First-principles data

- Ga2BaGeS6 (P1): r2SCAN shifted to the HSE06 gap static index of refraction (electronic only) 2.31, high-frequency dielectric constant 5.33, real part of the complex refractive index at 589 nm 2.41, birefringence in the long-wavelength limit 0.050, Δn(589 nm) 0.060, Abbe no. 18
- Ni2La3Si4 (C2/m): r2SCAN absorption cross section per unit volume of a small sphere in water from 400 to 700 nm 17 μm²/μm³, absorption cross section per unit volume of a small sphere in water from 700 to 1350 nm 6.6 μm²/μm³
- Ba2SeF2 (Fddd): r2SCAN+rVV10 elastic tensor component C11 68.0 GPa, elastic tensor component C12 42.5 GPa, elastic tensor component C13 26.2 GPa, elastic tensor component C22 61.2 GPa, elastic tensor component C23 35.2 GPa, elastic tensor component C33 116 GPa
- Al4SnTe7 (Pmn21): r2SCAN+rVV10 electron occupation of the 5p subshell per tellurium atom 4.4, normalized first moment of the occupied Te 5p projected density of states about the VBM -2.35 eV